According to PBEsol ΔSCF on r²SCAN+rVV10 geometries, a surface Ti atom (bonded to H and 7 Si, and to C of the adsorbate; level with the adsorbate-free surface's top heavy atom) beside intact adsorbed SiH3(NiPr2) on bare (001) surface of C54-TiSi2 (coverage 0.64 per nm²) (remark: its lab check passed, but had no case like this; the thin slab distorts; the surface is metastable, as it has a lower form; its calibration, in a metal, may not carry over; a bond of the surface opens) has a binding energy of the Ti 2p3/2 photoemission line (zero at the Fermi level, calibrated using one measured line) of 453.86 eV.
At the DFT-HSE06 level, the (C_Si–Mg_Si) defect complex in 4H-silicon carbide (4H polytype, charge -1, spin 1/2, on the quasi-cubic site of Si and the quasi-cubic site of Si, about C1 symmetry, nucleus: C with 1 C at 1.67 Å and 3 Si at 1.92 to 1.94 Å, 2.5 Å from the atom with the most spin) shows an A_iso(¹³C) of 38.6 MHz, a b(¹³C) (where A∥ = a + 2b) of 7.78 MHz, a net unpaired spin inside the atomic Voronoi polyhedron of 0.068 electrons, a PAW-sphere s spin population of the atom of 0.007 electrons and an integrated p spin density inside the atomic PAW sphere of 0.041 electrons.
According to DFT-HSE06, the (Au_Si–S_Si) defect complex in diamond cubic silicon (charge 0, spin 1/2, about Cs symmetry, nucleus: Si with 4 Si at 2.36 to 2.37 Å, 3.8 Å from the atom with the most spin, mean of 2 alike) has a net unpaired spin inside the atomic Voronoi polyhedron of 0.045 electrons, a PAW-sphere s spin population of the atom of 0.003 electrons, an integrated p spin density inside the atomic PAW sphere of 0.009 electrons and a d-projected spin magnetization within the atom's PAW sphere of 0.004 electrons.
At the DFT-r2SCAN level, an O atom (bonded to 2 Ga and 1 Zn; 3.02 Å from the defect) at interstitial H (charge -1; as a hydroxyl; nearest metals Zn at 2.3 Å, Ga at 2.4 Å, Ga at 2.5 Å, Zn at 2.6 Å and Ga at 3.3 Å) in amorphous gallium-zinc oxide (2:1 Ga:Zn) (remark: such values missed their lab check; a learned potential made the glass; it may ionize in a larger cell; metals trap two of the electrons) shows a ¹⁷O quadrupolar coupling constant C_Q of 5.23 MHz and a η_Q of 0.30.
At the DFT-HSE06 level, Ga at the As site near the cation-terminated In0.5Ga0.5As(001) interface with Al2O3 on top (2.6 Å into the In0.5Ga0.5As from interface 1, the upper cation-terminated (001) face of In0.5Ga0.5As against Al2O3, at a site bonded to 2 Ga + 2 In) (remark: one site in one model; this method missed its lab check) shows an isotropic 69Ga hyperfine parameter at the most spin-polarized atom in charge state -1 of 129.8 MHz.
At the TASK level, interstitial H near the interface of amorphous Al2O3 on amorphous Si3N4 (4.6 Å into the amorphous Al2O3 from interface 1, bonded to 1 O at charge +1, bonded to 1 Al at charge -1) (remark: one site in one model; one charge is only metastable; the H stays a proton, with its electrons on the stack's own atoms; the same calculation in HSE06 missed its lab check) shows a thermodynamic charge-state transition energy (0/-1) measured from the valence band top of amorphous Si3N4 of -1.12 eV.
According to r²SCAN+rVV10, the etch step (*Ge)2SiCl2 + H(g) → (*Ge)SiHCl2 + *Ge• (H• breaking the Si-Ge back bond, from the Si side; once the site has reacted with 1 Cl2) on Si0.5Ge0.5(100)-(2×1), with one Cl on each dimer atom (at a site with one Si that starts bonded to Cl at 2.03, Cl at 2.09, Ge at 2.37 and Ge at 2.43 Å, whose 2.43 Å bond breaks, 1.22 nm² cell) (remark: this method missed its lab check on barriers; a lower path may exist; for an etchant aimed at that atom, though a free one may go elsewhere; includes the strain of a crowded layer; one random arrangement of the alloy; semilocal DFT tends to lower or remove radicals' barriers; the saddle may be that of another motion) has an activation energy from the adsorbed state of 0.03 eV, a ΔE_TS vs. isolated reactants of -0.04 eV, a reverse activation barrier of 1.63 eV and an overall activation energy (maximum energy increase from any state to any subsequent state) of 0.03 eV.
At the optB88-vdW//rev-vdW-DF2 level, the reaction CH3F* → CH3* + F* on Ir(100) (remark: not checked against measurements) shows a ΔE of reaction with adsorbates at infinite separation of -0.71 eV.
According to LC-ωPBE-D3(BJ)/SMD//B3LYP-D4, the aqueous cleavage of the Nb-O bond of NbO(OH)2-ONbO(OH)2 (a cluster model of Nb2O5) by H2O2 (keeping its O-O bond) (3 further explicit waters, etchant at 1 mol/L, a path on which the metal first binds the new group) (remark: this method missed its lab check; the change with temperature is unreliable; another path, with a much lower barrier, may be taken instead; rough, as its top isn't a saddle; the metal has fewer neighbors than in many solids, so may react far more easily than its film; the metal may hold too few waters; ωB97M-V's barriers on metals are below measured ones; forms with a further bridge, which can be much lower, were left out) has a log10 of the Eyring rate constant per bond (s⁻¹) at 80 °C and 1 M etchant of 7.4.
According to optB88-vdW//rev-vdW-DF2, H loss from cyclo[C(CH2)CHCHCHCH]* to the surface, giving cyclo[C(CH)CHCHCHCH]* + H*, on Rh(100) (remark: not checked against measurements) has a ΔE of reaction with adsorbates at infinite separation of 0.39 eV.
At the DFT-r2SCAN level, SiO2 (P41212) (α-cristobalite structure, in shear on (010) along [100], other stresses relaxed) shows a minimum acoustic wave modulus ρv_min² (35% shear strain) of 16.1 GPa, a minimum acoustic wave modulus ρv_min² (49% shear strain) of 14.9 GPa and a minimum acoustic wave modulus ρv_min² (52.5% shear strain) of 7.7 GPa.
At the HSE06 on r²SCAN geometries level, an In atom (bonded to 5 O at 2.08 to 2.17 Å) in amorphous In-Ga oxide (In:Ga = 3:1) (defect-free, quenched sample 5) (remark: such values missed their lab check, which had only other elements; a learned potential made the glass) shows a ¹¹⁵In quadrupolar coupling constant C_Q of 147 MHz.
At the G0W0@ωB97X-D3(BJ)//ωB97X-D3(BJ) level, gaseous SbMe2(NEt2) (name: (diethylamido)dimethylantimony) shows an ionisation energy of occupied level 1, counted from the highest, degenerate levels grouped of 7.9 eV.
According to HSE06 on r²SCAN geometries, C2/m β-Ga2O3 with 8.33% P-for-Ga substitution (3.2×10²¹ dopants per cm³) (periodic array of neutral dopants, site beside 4 O, at the undoped r2SCAN lattice, site symmetry m, no spin-orbit coupling) (remark: not checked against measurements; another form is close in energy, and other methods may prefer it) has a CB velocity ratio (doped/undoped, corrected for zone folding, at the E_F expected for 1 e⁻ per dopant) of 0.92, a conduction-band unfolding weight at the nominal Fermi energy for one electron per impurity of 82 %, a phosphorus admixture in the conduction band at the level reached if each dopant gave one electron of 2.9 % and a fraction of the conduction band on the replaced host atom prior to doping, at the filling level for one electron per dopant of 3.6 %.
According to DFT-r2SCAN, P on N's site at the perfect basal screw dislocation in hexagonal gallium(III) nitride (P63mc, No. 186) (Burgers vector 1/3⟨11-20⟩, line along ⟨11-20⟩, core structure: shuffle set, in the middle of a six-membered ring, one defect per 12.7 Å of line) has a nearest-neighbor distance of P at the dislocation core, charge state 0 of 2.26 Å, a Loewdin partial charge of the phosphorus atom at the dislocation core, for overall defect charge 0 of -0.22 e, a distance r from the core center, most stable site, charge state 0 of 1.4 Å and a ΔV/V (Voronoi) of its most favorable site in the clean core (q = 0) of 3.2 %.
According to r²SCAN+rVV10, a free-standing Hf0.5Zr0.5O2 slab (parent phase: polar orthorhombic Pca21, orientation: (011), cation layers: 8) (polar axis c, Hf and Zr in alternate planes, at -3% biaxial strain, bare) (remark: not checked against measurements; it may have no barrier to the lower form; only metastable) has an out-of-plane distance between metal-ion layers 7 and 8, numbered from the positively poled face of 1.600 Å.
According to DFT-r2SCAN, an In atom (bonded to 6 O; 3.89 Å from the defect) at an O vacancy holding one H (charge +1; as H on metal; the missing O was bonded to 2 In and 2 Zn; nearest metals Zn at 2.2 Å, Zn at 2.3 Å, In at 2.3 Å, In at 2.6 Å and In at 3.0 Å) in amorphous indium-zinc oxide (2:1 In:Zn) (remark: such values missed their lab check, which had only other elements; a learned potential made the glass) has a ¹¹⁵In quadrupolar coupling constant C_Q of 162 MHz and a η_Q of 0.69.
At the r²SCAN+rVV10 with PBEsol's Born charges and ε∞ level, a (001) superlattice composed of the perovskites CaTiO3 and CaHfO3 (1 and 1 cation planes in turn, stress-free, space group P21, pseudocubic axes a ≤ b, single domain at 0 K and fixed strain) (remark: this method missed its lab check; the cell is polar, so this may be a frozen ferroelectric's response; r2SCAN+rVV10 overestimates undoped CaTiO3's permittivity) shows an orientationally averaged static dielectric constant of 45.4, an ε_⊥(ω = 0) normal to the layers of 39.3, an a-axis static dielectric constant of 55.4, a static κ along the b axis of 41.5 and a c-axis static κ of 39.3.
According to r²SCAN+rVV10, one H2O molecule in glassy GeSe2 (at one cell's bottleneck, centred 2.47 Å from the nearest atom of the undisturbed glass, closest contact H to Se 2.38 Å, at the transition state) (remark: a learned potential made the glass; bonds of the glass change; a lower path may be missing; the top is approximate, as no saddle converged) has a QTAIM charge of the molecule of -0.06 e, a maximum intramolecular bond length d_max of 0.975 Å, a max. glass-atom displacement of 0.93 Å and a ΔE_strain of the amorphous host of 0.35 eV.
At the DFT-HSE06 level, F on O's site next to Zn on In's site in bixbyite In2O3 (Ia-3) (charge +1, spin 1/2, on the In site with 6 O at a mean 2.19 Å, about C1 symmetry, nucleus: Zn with 5 O at 2.04 to 2.12 Å, part of the defect, 2.06 Å from the atom with the most spin) shows a ⁶⁷Zn quadrupolar coupling constant C_Q of 16.7 MHz, a quadrupolar asymmetry parameter η_Q of 0.28, a net unpaired spin inside the atomic Voronoi polyhedron of 0.014 electrons, a PAW-sphere s spin population of the atom of -0.014 electrons, an integrated p spin density inside the atomic PAW sphere of -0.009 electrons and a d-projected spin magnetization within the atom's PAW sphere of 0.040 electrons.
According to harmonic transition-state theory on optB88-vdW//rev-vdW-DF2, the reaction NiCp(NO)* → Ni(Cp)* + NO* on Ni-terminated δ-Ni2Si(100) (axes b < a < c) precovered with 2.9 N(CH3)2 per nm² (1.05 nm² cell) (remark: the same calculation in rev-vdW-DF2 missed its lab check on clean surfaces' barriers; the layer rearranges into a higher form than its reference, and a lower one may exist; an adsorbate's ring lies on the surface, and has nearly left its metal; the barrier may be too high, as the path starts above the reactants' lowest state; may be too fast, as any rise to the separated fragments isn't counted) has a decadic logarithm of the forward rate coefficient in s⁻¹ at 200 °C of 5.5, a decadic logarithm of the forward rate coefficient in s⁻¹ at 300 °C of 6.8 and a decadic logarithm of the forward rate coefficient in s⁻¹ at 400 °C of 7.7.
According to HSE06-D3(BJ) on r²SCAN+rVV10 geometries, one He atom on free-standing monolayer 1H-MoS2 with a vacancy of one Mo and three of its S neighbours (cut from the upper face) (remark: r2SCAN+rVV10 missed its lab check on the few such cases measured; the defect has reconstructed, with an atom moved to another site; partly strain, at r2SCAN+rVV10's lattice constant) has an energy of the penetration transition state with respect to the free gas of 2.02 eV and a penetration barrier from the upper-side physisorption minimum of 2.06 eV.
At the B3LYP-D4/C-PCM with no outer waters level, the aqueous [Ru(C6H4O2)2(OH)(H2O)]²⁻ ion (octahedral, doublet, ligand bound by 4 phenolic O; ligand, in any protonation state: catecholate) shows a maximum harmonic vibrational wavenumber of 3807 cm⁻¹.
At the harmonic transition-state theory on r²SCAN+rVV10//rev-vdW-DF2 level, the elementary step CC(O)O* + * → CO2* + C* on Pt(111) (remark: the same calculation in rev-vdW-DF2 missed its lab check on barriers) shows a decadic logarithm of the forward rate coefficient in s⁻¹ at 200 °C of 8.6, a decadic logarithm of the forward rate coefficient in s⁻¹ at 300 °C of 9.6, a decadic logarithm of the forward rate coefficient in s⁻¹ at 400 °C of 10.3 and a log10 k_b (s⁻¹ per site, unit coverages) at 300 °C of 0.9.
At the PBEsol on HSE06 geometries level, the (La_Hf–Sc_Hf) defect complex in monoclinic hafnium dioxide (P21/c, No. 14) (charge -1, spin 1/2, about C1 symmetry, nucleus: Sc with 7 O at 2.03 to 2.63 Å, part of the defect, 2.04 Å from the atom with the most spin) (remark: this charge is never the stable one) shows a net unpaired spin inside the atomic Voronoi polyhedron of -0.008 electrons.
According to ωB97M-V/SMD//B3LYP-D4, the aqueous oxidation of the Ge-Ge bond of GeH3-GeH3 (a cluster model of germanium) by H2O2 with HF (3 further explicit waters, etchant at 1 mol/L, its parts already together, one-step oxidation) (remark: this method missed its lab check) has a complexation free energy at 25 °C (reactant complex minus separated reactants) of 25.9 kJ mol⁻¹ and a G_rel of the product complex (25 °C, reference: infinitely separated reactants) of -339.0 kJ mol⁻¹.
According to RPBE on rescaled r²SCAN geometries, a free-standing 0.48 nm thick (110) film of cubic ScAl (Pm-3m, No. 221) (2 atomic layers) has a density of states at the Fermi level of 0.882 states/(eV atom).
At the r²SCAN ΔSCF on r²SCAN+rVV10 geometries level, a surface Al atom (bonded to 5 O, and to O of the adsorbate; 1.6 Å below the adsorbate-free surface's top heavy atom) beside intact adsorbed acetylacetone (enol) on hydroxylated (1-102) surface of α-Al2O3 with OH coverages of 4.1 nm⁻² (terminal) and 4.1 nm⁻² (bridging) (coverage 0.82 per nm²) (remark: at best metastable, as a reacted form is lower) shows an Al 2p3/2 CLS relative to the substrate component of 0.10 eV, an Al 2p3/2 core-level shift excluding final-state screening, relative to the same line of the substrate of 0.00 eV and a final-state component of the Al 2p3/2 CLS (referenced to the substrate line) of 0.10 eV.
At the r²SCAN with HSE06 band edges level, Zn_i in A-type lanthanum(III) oxide (remark: r2SCAN misplaces the host's 4f levels; a lower state may be missing; the host's gap may be too narrow) shows a (-3/-4) charge transition level below the CBM of 0.42 eV.
At the PBEsol on HSE06 geometries level, the (Sc_Zr–V_O) defect complex in monoclinic zirconium oxide (P21/c, No. 14) (charge +2, spin 1/2, on the O site with 3 Zr at a mean 2.09 Å, about C1 symmetry, nucleus: Zr with 7 O at 2.04 to 2.28 Å, 4.66 Å from the atom with the most spin) (remark: the isotropic part lacks core polarization) shows a Zr-91 spin-dipolar hyperfine constant A_dip (A∥ = A_iso + 2A_dip) of -1.49 MHz.
At the HSE06 on r²SCAN geometries level, a Ga atom (neighbours O at 1.86, 1.87, 1.95 and 2.17 Å; H at 1.75 Å; nearest metal Ga at 2.93 Å; 1.75 Å from the defect) at an O vacancy holding one H (charge +1; as H on metal; the missing O was bonded to 1 In, 1 Ga and 1 Zn; nearest metals Ga at 1.9 Å, In at 2.2 Å, Zn at 2.2 Å, Ga at 3.4 Å and Ga at 3.6 Å) in amorphous indium gallium zinc oxide with an atomic ratio of In:Ga:Zn = 1:4:1 (remark: such values missed their lab check; a learned potential made the glass) shows a gallium-71 quadrupolar coupling C_Q of 23.4 MHz and a η_Q of 0.78.
At the LAK on r²SCAN geometries level, an In atom (bonded to 5 O and 1 H; to 6 O without the defect; 1.95 Å from the defect) at an O vacancy holding two H (charge 0; as two H on metals; the missing O was bonded to 1 In and 2 Ga; nearest metals Ga at 2.1 Å, In at 2.1 Å, Ga at 2.4 Å, Ga at 3.2 Å and In at 3.7 Å) in amorphous indium gallium zinc oxide with an atomic ratio of In:Ga:Zn = 3:2:1 (remark: such values missed their lab check, which had only other elements; a learned potential made the glass) shows a ¹¹⁵In quadrupolar coupling constant C_Q of 143 MHz.